- HCl-mediated Si–O bond cleavage of Si(OH)₃-OH in water, 3 further explicit waters, etchant at 1 mol/L, its parts already together, associative path: ωB97M-V/SMD//B3LYP-D4 (remark: this method missed its lab check) ΔG_RC relative to isolated reactants (T = 25 °C) 12.8 kJ/mol, free energy of TS1 with respect to the isolated reactants at 25 °C (Si–Cl formation with 2 H transfers) 53.6 kJ/mol, ΔG of the adduct intermediate with respect to the separate reactants at 25 °C 52.2 kJ/mol, ΔG of TS2 vs. separated reactants (Si–O cleavage, 25 °C) 71.7 kJ/mol, relative Gibbs energy of the post-reaction complex (25 °C, separated reactants as zero) 39.8 kJ/mol
- the aqueous cleavage of the Si-O bond of Si(OSiH3)(OH)2-OSiH3 (a cluster model of SiO2) by water (helped by NH3), 3 further explicit waters, etchant at 1 mol/L, associative path: ωB97M-V/C-PCM//B3LYP-D4 (remark: this method missed its lab check) ΔG_RC relative to isolated reactants (T = 25 °C) 18.6 kJ/mol, relative Gibbs energy of TS1 (Si-O bond forming and H transfer, 25 °C, separated reactants taken as zero) 60.5 kJ/mol, ΔG of the adduct intermediate with respect to the separate reactants at 25 °C 39.7 kJ/mol, ΔG of TS2 vs. separated reactants (Si–O cleavage, 25 °C) 70.3 kJ/mol, relative Gibbs energy of the post-reaction complex (25 °C, separated reactants as zero) 25.5 kJ/mol
- aqueous oxidation of the Si-Si bond of SiF-Si at a corner of a ten-atom cage cut from silicon and capped with H, as on a (111) face (a cluster model of silicon) by HO2⁻, 3 further explicit waters, etchant at 1 mol/L, multistep oxidation: LC-ωPBE-D3(BJ)/SMD//B3LYP-D4 (remark: this method missed its lab check) ΔG_RC relative to isolated reactants (T = 25 °C) 15.8 kJ/mol, relative Gibbs energy of TS1 (Si-O bond forming and H transfer, 25 °C, separated reactants taken as zero) 50.4 kJ/mol, relative Gibbs energy of intermediate 1 (adduct, 25 °C, separated reactants = 0) -3.3 kJ/mol, Gibbs free energy of the second intermediate (bond cleaved, new group on the central atom) relative to the separated reactants at 25 °C 26.3 kJ/mol, Gibbs energy of the third transition state relative to the separated reactants (Si-O forms, O-O breaks and H transfer, 25 °C) 83.3 kJ/mol, relative Gibbs energy of the post-reaction complex (25 °C, separated reactants as zero) -492.6 kJ/mol
- aqueous reaction Si(NH₂)₃-N(SiH₃)₂ + HF₂⁻ (Si–N scission, SiN_x cluster model), 3 further explicit waters, etchant at 1 mol/L, associative path: ωB97M-V/SMD//B3LYP-D4 (remark: this method missed its lab check) ΔG_RC relative to isolated reactants (T = 25 °C) 23.8 kJ/mol, G(TS1) − G(separated reactants) for Si–F formation at 25 °C 36.7 kJ/mol, ΔG of the adduct intermediate with respect to the separate reactants at 25 °C -8.7 kJ/mol, relative Gibbs energy of TS2 (Si-N cleavage and H transfer, 25 °C, separated reactants = 0) 77.9 kJ/mol, relative Gibbs energy of the post-reaction complex (25 °C, separated reactants as zero) -29.3 kJ/mol
- the aqueous cleavage of the Si-O bond of Si(OSiH3)2(CH3)-OSiH3 (a cluster model of a low-k organosilicate) by water (helped by HF), 3 further explicit waters, etchant at 1 mol/L, direct path with no adduct: r²SCAN-D4/SMD//B3LYP-D4 (remark: this method missed its lab check) ΔG_RC relative to isolated reactants (T = 25 °C) 30.6 kJ/mol, Gibbs free energy of the transition state (Si–O formation, Si–O cleavage and 5 H transfers) relative to the separated reactants at 25 °C 93.8 kJ/mol, relative Gibbs energy of the post-reaction complex (25 °C, separated reactants as zero) 31.8 kJ/mol
- cleavage of the Si–F bond in the SiH(SiH₃)₂–F cluster model of halogen-etched silicon by OH⁻ in aqueous solution, 3 further explicit waters, etchant at 1 mol/L, associative path: DLPNO-CCSD(T)/CBS//B3LYP-D4 plus ωB97M-V/SMD solvation (remark: this method missed its lab check) ΔG_RC relative to isolated reactants (T = 25 °C) 41.6 kJ/mol, ΔG of the adduct intermediate with respect to the separate reactants at 25 °C -11.4 kJ/mol, ΔG of TS2 vs. separated reactants (Si–F cleavage, 25 °C) -3.6 kJ/mol, relative Gibbs energy of the post-reaction complex (25 °C, separated reactants as zero) -29.9 kJ/mol
- aqueous cleavage of the Ga-N bond of Ga(OH)2(H2O)-NHGa(OH)2(H2O) (a cluster model of GaN) by oxalic acid, 3 further explicit waters, etchant at 1 mol/L, a path on which the metal first binds the new group: ωB97M-V/C-PCM//B3LYP-D4 (remark: this method missed its lab check; includes the metal's uptake of water; the metal may hold too few waters; forms with a further bridge, which can be much lower, were left out) ΔG_RC relative to isolated reactants (T = 25 °C) 4.2 kJ/mol, ΔG(INT1) at 25 °C relative to separated reactants (scissile bond intact, incoming non-water ligand coordinated to the metal) -10.7 kJ/mol, ΔG‡(TS2) with respect to the separated reactants for Ga–O bond formation at 25 °C 1.2 kJ/mol, relative free energy of the bond-intact second intermediate bearing a new non-aqua ligand on the metal (25 °C, sum of isolated reactants set to zero) -58.2 kJ/mol, relative Gibbs energy of the post-reaction complex (25 °C, separated reactants as zero) -95.5 kJ/mol
- acid hydrolysis of the B-O bond in B(OH)₂-OSi(OH)₃ (a borosilicate glass cluster model) with H₃O⁺ in aqueous solution, 3 further explicit waters, etchant at 1 mol/L, associative path: DLPNO-CCSD(T)/CBS//B3LYP-D4 plus ωB97M-V/SMD solvation (remark: this method missed its lab check; probably too high, as the hydronium must stay beside the bond) ΔG_RC relative to isolated reactants (T = 25 °C) 35.7 kJ/mol, G(TS1) − G(separated reactants) for B–O formation at 25 °C 65.0 kJ/mol, relative Gibbs energy of intermediate 1 (adduct, 25 °C, separated reactants = 0) 60.3 kJ/mol, Gibbs energy ΔG of the 2nd intermediate (addition complex) relative to the infinitely separated reactants at 25 °C 68.0 kJ/mol, free energy of the third transition state (B-O bond breaking with hydrogen transfer) with respect to the isolated reactants at 25 °C 83.1 kJ/mol, relative Gibbs energy of the post-reaction complex (25 °C, separated reactants as zero) 39.8 kJ/mol
- Si–O bond cleavage in SiF₃-OSi(OH)₃ (a cluster model of SiO₂) by H₂F₃⁻ in aqueous solution, 3 further explicit waters, etchant at 1 mol/L, associative path: r²SCAN-D4/SMD//B3LYP-D4 (remark: this method missed its lab check) ΔG_RC relative to isolated reactants (T = 25 °C) -9.6 kJ/mol, G(TS1) − G(separated reactants) for Si–F formation at 25 °C -4.0 kJ/mol, relative Gibbs energy of intermediate 1 (adduct, 25 °C, separated reactants = 0) -37.0 kJ/mol, Gibbs free energy of TS2 (Si–F bond formation with H transfer) relative to the separated reactants at 25 °C -14.2 kJ/mol, Gibbs energy ΔG of the 2nd intermediate (addition complex) relative to the infinitely separated reactants at 25 °C -36.7 kJ/mol, G(INT3, adduct) − G(separated reactants) at 25 °C -47.2 kJ/mol
- Si–N bond-breaking reaction between H₃PO₄ and Si(NH₂)₂F-NHSiH₃ (silicon nitride in the cluster approximation) under aqueous conditions, 2 further explicit waters, etchant at 1 mol/L, associative path: r²SCAN-D4/SMD//B3LYP-D4 (remark: this method missed its lab check) ΔG_RC relative to isolated reactants (T = 25 °C) -6.0 kJ/mol, G(TS1) − G(separated reactants) for Si–O formation at 25 °C 0.7 kJ/mol, relative Gibbs energy of intermediate 1 (adduct, 25 °C, separated reactants = 0) -49.9 kJ/mol, free energy of the second transition state (2 hydrogen transfers) with respect to the isolated reactants at 25 °C -47.9 kJ/mol, Gibbs energy ΔG of the 2nd intermediate (addition complex) relative to the infinitely separated reactants at 25 °C -69.4 kJ/mol, Gibbs energy ΔG of transition state 3 (silicon–oxygen bond formation) at 25 °C with respect to the reactants at infinite separation -47.2 kJ/mol
- Si–Si bond rupture in aqueous medium with F⁻ as the etching species (silicon represented by the cluster Si(SiH₃)(OH)₂–SiH₃), 3 further explicit waters, etchant at 1 mol/L, associative path: ωB97M-V/C-PCM//B3LYP-D4 (remark: this method missed its lab check) ΔG_RC relative to isolated reactants (T = 25 °C) 10.8 kJ/mol, G(TS1) − G(separated reactants) for Si–F formation at 25 °C 36.6 kJ/mol, relative Gibbs energy of intermediate 1 (adduct, 25 °C, separated reactants = 0) 21.6 kJ/mol, Gibbs energy change from the separated reactants to transition state 2 (Si–Si bond scission) at 25 °C 31.2 kJ/mol, Gibbs free energy of the second intermediate (bond cleaved, new group on the central atom) relative to the separated reactants at 25 °C 11.2 kJ/mol, relative Gibbs energy of the third transition state (hydrogen transfer, 25 °C, separated reactants = 0) 14.0 kJ/mol
- Si-N bond-breaking reaction in wet etching of silicon nitride (modeled as a Si(NH₂)₂(OH)-NHSiH₃ cluster) by aqueous OH⁻ with N(CH₃)₄⁺, 3 further explicit waters, etchant at 1 mol/L, its parts already together, associative path: ωB97M-V/C-PCM//B3LYP-D4 (remark: this method missed its lab check) ΔG_RC relative to isolated reactants (T = 25 °C) -4.5 kJ/mol, G(TS1) − G(separated reactants) for Si–O formation at 25 °C 47.4 kJ/mol, relative Gibbs energy of intermediate 1 (adduct, 25 °C, separated reactants = 0) 21.2 kJ/mol, ΔG‡(TS2, H transfer) measured from the separated reactants at 25 °C 55.5 kJ/mol, Gibbs energy ΔG of the 2nd intermediate (addition complex) relative to the infinitely separated reactants at 25 °C 47.7 kJ/mol, relative Gibbs energy of TS3 (Si-N scission, 25 °C, separated reactants = 0) 52.0 kJ/mol
- the aqueous cleavage of the Si-N bond of Si(OH)3-NHBH2 (a cluster model of SiBN) by H3PO4, 3 further explicit waters, etchant at 1 mol/L, direct path with no adduct: r²SCAN-D4/SMD//B3LYP-D4 (remark: this method missed its lab check) ΔG_RC relative to isolated reactants (T = 25 °C) 8.7 kJ/mol, activation free energy with respect to the isolated reactants at 25 °C (Si–O formation with Si–N scission) 96.5 kJ/mol, relative Gibbs energy of the post-reaction complex (25 °C, separated reactants as zero) -34.9 kJ/mol
- aqueous-phase water attack that breaks the Si-N bond of the Si oxynitride model cluster Si(OSiH₃)₂(OH)-NHSiH₃, 3 further explicit waters, in pure water, associative path: r²SCAN-D4/SMD//B3LYP-D4 (remark: this method missed its lab check) ΔG_RC relative to isolated reactants (T = 25 °C) 7.1 kJ/mol, G(TS1) − G(separated reactants) for Si–O formation at 25 °C 48.5 kJ/mol, relative Gibbs energy of intermediate 1 (adduct, 25 °C, separated reactants = 0) 45.9 kJ/mol, Gibbs energy ΔG of the 2nd intermediate (addition complex) relative to the infinitely separated reactants at 25 °C 67.8 kJ/mol, G(INT3, adduct) − G(separated reactants) at 25 °C 19.2 kJ/mol, relative Gibbs energy of the post-reaction complex (25 °C, separated reactants as zero) -24.8 kJ/mol
- hydrolysis of the Si-Si bond in SiH₂(SiH₃)-SiH₃ (a cluster model of silicon) in aqueous solution, 3 further explicit waters, in pure water, direct path with no adduct: PBE0-D3(BJ)/SMD//B3LYP-D4 (remark: this method missed its lab check) ΔG_RC relative to isolated reactants (T = 25 °C) 18.5 kJ/mol, ΔG‡ relative to separated reactants (Si-O forming, Si-Si breaking, 4 H transfers, 25 °C) 128.6 kJ/mol, relative Gibbs energy of the post-reaction complex (25 °C, separated reactants as zero) -26.1 kJ/mol
- the aqueous oxidation of the Si-Si bond of Si(SiH3)F2-SiH3 (a cluster model of silicon) by H2O2, 3 further explicit waters, etchant at 1 mol/L, multistep oxidation: LC-ωPBE-D3(BJ)/SMD//B3LYP-D4 (remark: this method missed its lab check) ΔG_RC relative to isolated reactants (T = 25 °C) 26.2 kJ/mol, relative Gibbs energy of TS1 (Si-O bond forming and H transfer, 25 °C, separated reactants taken as zero) 40.1 kJ/mol, ΔG of the adduct intermediate with respect to the separate reactants at 25 °C 39.5 kJ/mol, G(TS2) − G(separated reactants) for Si–O bond making, Si–Si and O–O bond breaking and H transfer at 25 °C 79.6 kJ/mol, relative Gibbs energy of the post-reaction complex (25 °C, separated reactants as zero) -514.7 kJ/mol
- the aqueous cleavage of the Si-N bond of Si(NH2)3-N(CH3)SiH3 (a cluster model of SiCN) by HF, 3 further explicit waters, etchant at 1 mol/L, associative path: ωB97M-V/C-PCM//B3LYP-D4 (remark: this method missed its lab check) ΔG_RC relative to isolated reactants (T = 25 °C) 9.1 kJ/mol, G(TS1) − G(separated reactants) for Si–F formation at 25 °C 27.7 kJ/mol, relative Gibbs energy of intermediate 1 (adduct, 25 °C, separated reactants = 0) -26.4 kJ/mol, Gibbs energy ΔG of the 2nd intermediate (addition complex) relative to the infinitely separated reactants at 25 °C 17.0 kJ/mol, relative Gibbs energy of the third transition state (hydrogen transfer, 25 °C, separated reactants = 0) 23.3 kJ/mol, G(INT3, adduct) − G(separated reactants) at 25 °C -2.3 kJ/mol
- aqueous cleavage of the Si-H bond of Si(OSiH3)3-H (a cluster model of silicon's native oxide) by HF with H3O⁺, 3 further explicit waters, etchant at 1 mol/L, its parts already together, associative path: ωB97M-V/SMD//B3LYP-D4 (remark: this method missed its lab check) ΔG_RC relative to isolated reactants (T = 25 °C) 41.8 kJ/mol, free energy of TS1 with respect to the isolated reactants at 25 °C (Si–F formation with 2 H transfers) 74.1 kJ/mol, ΔG of the adduct intermediate with respect to the separate reactants at 25 °C 65.7 kJ/mol, ΔG‡ of TS2 (Si–H scission with H transfer, 25 °C) measured from the separated reactants 97.3 kJ/mol, relative Gibbs energy of the post-reaction complex (25 °C, separated reactants as zero) -73.6 kJ/mol
- hydrolysis of the Si-Si bond in SiH₂(OH)-SiH₂OH (a cluster model of silicon) in aqueous solution, 3 further explicit waters, in pure water, associative path: LC-ωPBE-D3(BJ)/SMD//B3LYP-D4 (remark: this method missed its lab check) ΔG_RC relative to isolated reactants (T = 25 °C) 8.2 kJ/mol, relative Gibbs energy of intermediate 1 (adduct, 25 °C, separated reactants = 0) 91.7 kJ/mol, Gibbs energy change from the separated reactants to transition state 2 (Si–Si bond scission) at 25 °C 122.5 kJ/mol, Gibbs free energy of the second intermediate (bond cleaved, new group on the central atom) relative to the separated reactants at 25 °C 89.8 kJ/mol, G(TS3, 3 H transfers) − ΣG(isolated reactants) at 25 °C 86.3 kJ/mol, relative Gibbs energy of the post-reaction complex (25 °C, separated reactants as zero) -91.7 kJ/mol
- the aqueous cleavage of the Si-C bond of Si(OH)3-CH(SiH3)2 (a cluster model of SiC or SiCO) by F⁻, 3 further explicit waters, etchant at 1 mol/L, associative path: ωB97M-V/C-PCM//B3LYP-D4 (remark: this method missed its lab check) ΔG_RC relative to isolated reactants (T = 25 °C) 3.5 kJ/mol, G(TS1) − G(separated reactants) for Si–F formation at 25 °C 46.3 kJ/mol, ΔG of the adduct intermediate with respect to the separate reactants at 25 °C 30.7 kJ/mol, free energy of the second transition state (Si–C bond breaking and hydrogen transfer) relative to the isolated reactants at 25 °C 96.4 kJ/mol, relative Gibbs energy of the post-reaction complex (25 °C, separated reactants as zero) -50.0 kJ/mol
- Si–N bond-breaking reaction between H₂SO₄ and Si(NHSiH₃)₃-NH₂ (silicon nitride in the cluster approximation) under aqueous conditions, 3 further explicit waters, etchant at 1 mol/L, its parts already together, associative path: ωB97M-V/SMD//B3LYP-D4 (remark: this method missed its lab check) ΔG_RC relative to isolated reactants (T = 25 °C) -32.6 kJ/mol, relative Gibbs energy of intermediate 1 (adduct, 25 °C, separated reactants = 0) -8.7 kJ/mol, free energy of the second transition state (2 hydrogen transfers) with respect to the isolated reactants at 25 °C -1.5 kJ/mol, Gibbs energy ΔG of the 2nd intermediate (addition complex) relative to the infinitely separated reactants at 25 °C -41.9 kJ/mol, relative Gibbs energy of TS3 (Si-N scission, 25 °C, separated reactants = 0) -17.7 kJ/mol, relative Gibbs energy of the post-reaction complex (25 °C, separated reactants as zero) -90.6 kJ/mol
- the aqueous cleavage of the Si-O bond of Si(CH3)-O at a corner of the cage Si4O6, whose other corners bear H (a cluster model of a low-k organosilicate) by HF2⁻, 3 further explicit waters, etchant at 1 mol/L, associative path: r²SCAN-D4/SMD//B3LYP-D4 (remark: this method missed its lab check) ΔG_RC relative to isolated reactants (T = 25 °C) 28.2 kJ/mol, G(TS1) − G(separated reactants) for Si–F formation at 25 °C 45.1 kJ/mol, ΔG of the adduct intermediate with respect to the separate reactants at 25 °C 27.4 kJ/mol, G_rel of the second TS (Si–O bond rupture with 2 H transfers, 25 °C, isolated reactants = 0) 33.2 kJ/mol, relative Gibbs energy of the post-reaction complex (25 °C, separated reactants as zero) -50.1 kJ/mol
- breaking of the Si-O bond in a cluster model of SiO₂, Si(OH)₃-OSiH₃, on reaction with NH₃ in the aqueous phase, 3 further explicit waters, etchant at 1 mol/L, associative path: ωB97M-V/SMD//B3LYP-D4 (remark: this method missed its lab check) ΔG_RC relative to isolated reactants (T = 25 °C) 25.0 kJ/mol, G(TS1) − G(separated reactants) for Si–N formation at 25 °C 50.7 kJ/mol, ΔG of the adduct intermediate with respect to the separate reactants at 25 °C 40.2 kJ/mol, ΔG of TS2 vs. separated reactants (Si–O cleavage, 25 °C) 114.7 kJ/mol, relative Gibbs energy of the post-reaction complex (25 °C, separated reactants as zero) 79.9 kJ/mol
- the aqueous cleavage of the Si-Si bond of SiH(SiH3)(OH)-SiH3 (a cluster model of silicon) by F⁻, 3 further explicit waters, etchant at 1 mol/L, associative path: ωB97M-V/C-PCM//B3LYP-D4 (remark: this method missed its lab check) ΔG_RC relative to isolated reactants (T = 25 °C) 21.7 kJ/mol, G(TS1) − G(separated reactants) for Si–F formation at 25 °C 36.9 kJ/mol, relative Gibbs energy of intermediate 1 (adduct, 25 °C, separated reactants = 0) 26.0 kJ/mol, Gibbs free energy of the second intermediate (bond cleaved, new group on the central atom) relative to the separated reactants at 25 °C 40.1 kJ/mol, relative Gibbs energy of the post-reaction complex (25 °C, separated reactants as zero) -66.5 kJ/mol